Computed values

r2SCAN gives Nd2InGe2 [No. 127] an absorption cross section per unit volume of a small sphere in water from 400 to 700 nm of 13 μm²/μm³ and an absorption cross section per unit volume of a small sphere in water from 700 to 1350 nm of 4.2 μm²/μm³.